Formula; Case; Theory; Remark; Result
polar o-phase (Pca21) HfO2 (001) film with 6 layers of metal ions and vacuum on both sides; polar axis [001], 1 H2O added to each side of the 26 Å² surface cell, positive and negative refer to the as-cut polarization; HSE06 on r²SCAN+rVV10 geometries; "not checked against measurements; the film left that phase as it relaxed, and what it became depends on the search; sensitive to the arrangement of H"; vacuum level of the positively polarized surface relative to the negatively polarized surface 0.00 eV
ZB InP; substitutional Na impurity at the In site (Na_In), charge state -2, free-carrier scattering neglected, defect concentration 1 × 10²⁰ cm⁻³; PBEsol (partly with r²SCAN force constants) + T-matrix and Boltzmann transport; "the same calculation in r2SCAN missed its lab check on dopants that give free carriers; the defect's scattering is probably a little low"; "mean phonon-defect scattering rate at 0.5 THz (force-constant perturbation only) 0.33 ns⁻¹; mean phonon-defect scattering rate at 1 THz (force-constant perturbation only) 56 ns⁻¹; mean phonon-defect scattering rate at 1.5 THz (force-constant perturbation only) 73 ns⁻¹; mean phonon-defect scattering rate at 2 THz (force-constant perturbation only) 56 ns⁻¹; mean phonon-defect scattering rate at 3 THz (force-constant perturbation only) 8.3 ns⁻¹"
polar o-phase (Pca21) ZrO2 (111) film with 5 layers of metal ions and vacuum on both sides; c as the polar axis, 2 O removed from each side per 46 Å² cell, 2 F added for every O removed; r²SCAN+rVV10; "not checked against measurements; it may have no barrier to the lower form; only metastable"; "average cation Bader charge in cation layer 1 (counted from the positive polar surface) 2.70 e; average cation Bader charge in cation layer 2 (counted from the positive polar surface) 2.68 e; average cation Bader charge in cation layer 3 (counted from the positive polar surface) 2.68 e; average cation Bader charge in cation layer 4 (counted from the positive polar surface) 2.68 e; average cation Bader charge in cation layer 5 (counted from the positive polar surface) 2.71 e"
otherwise clean (2×1)-Si(001) with a lone C atom right below the active site; "reaction SiH2* → SiH* + H* (decomposition of an adsorbed fragment; the group's H moves to a surface Si atom that is bonded to its site) bridging neighbouring atoms of two dimers in one row (Si and Si), 2.36 nm² simulation cell"; transition-state theory on rev-vdW-DF2//r²SCAN+rVV10; "r2SCAN+rVV10 missed its lab check on barriers; a state with two lone dangling bonds may have a lower, spin-polarized form"; "log₁₀ of the first-order rate constant for barrier crossing at 400 °C, in s⁻¹ 10.2; log₁₀ of the first-order rate constant for barrier crossing at 600 °C, in s⁻¹ 10.8; log₁₀ of the first-order rate constant for barrier crossing at 800 °C, in s⁻¹ 11.2; log₁₀ of the first-order rate constant for barrier crossing at 1000 °C, in s⁻¹ 11.5"
*Al(CH3CH(CH2)CH3)3Cl + *RhCl2 → *Al(CH3CH(CH2)CH3)2Cl + *Rh(CH3CH(CH2)CH3)Cl2 over RhAl(110) (Al/Rh-terminated); -; harmonic transition-state theory on RPBE//rev-vdW-DF2; "a much lower path may exist; further bonds break past the saddle"; "log10(kf/s⁻¹) at 200 °C, per site at unit coverages -1.2; log10(kf/s⁻¹) at 300 °C, per site at unit coverages 1.3; log10(kf/s⁻¹) at 400 °C, per site at unit coverages 3.1"
aqueous-phase reaction of OH⁻/N(CH3)4⁺ with the low-k OSG model cluster Si(OSiH3)2(CH3)–OSiH3 that breaks the Si–O bond; 3 additional explicit water molecules, 1 M preassociated etchant, associative pathway; ωB97M-V/SMD//B3LYP-D4; this method missed its lab check; "activation free energy at 25 °C (largest rise from the reactants or any earlier minimum) 53.6 kJ mol⁻¹; log₁₀(k_TST/s⁻¹) per bond (25 °C, [preassociated etchant] = 1 M) 3.4"
aqueous-phase [VCl5(H2O)]; singlet state, octahedral geometry; ωB97M-V/SMD//B3LYP-D4 with 12 explicit outer waters; a species often fell apart among outer waters; net IAO charge on the outer-sphere waters 0.24 e
gas-phase dissociative electron attachment e⁻ + InH(NMe3) → InH⁻ + NMe3; -; CCSD(T)//ωB97X-D3(BJ); not checked against measurements; 0 K thermochemical limit for the reaction 0.27 eV